Simulation summary

| crystal | system | theory | remark | ¹⁷O QCC (C_Q) [MHz] |
|---|---|---|---|---|
| a-InGaZnO4 | O atom (bonded to 2 Ga and 1 Zn; 2.32 Å from the defect) at interstitial H (charge +1; as a hydroxyl; nearest metals Ga at 2.4 Å, Ga at 2.5 Å, Zn at 2.7 Å, Ga at 3.0 Å and Ga at 3.1 Å) | LAK on r2SCAN geometries | such values missed their lab check; a learned potential made the glass | 5.34 |